Computed values

Sr2C7P (P-1), wavelength: 633, thickness: 10 by DFT (r2SCAN) → b* value -11, CIELAB chroma C*ab 11, fraction of incident solar radiation absorbed by a flat surface 65 %, T_vis (daylight, 10 nm thick film) 76 %, spectral bandwidth of optical hyperbolicity 1.16 eV, variation of reflectance R with polarisation at 633 nm 7 points
Li2Hg2Al (I4mm), wavelength: 350, thickness: 10 by DFT (PBEsol) → b* value 1, CIELAB chroma C*ab 2, fraction of incident solar radiation absorbed by a flat surface 18 %, T_vis (daylight, 10 nm thick film) 18 %, spectral bandwidth of optical hyperbolicity 0.00 eV, variation of reflectance R with polarisation at 350 nm 7 points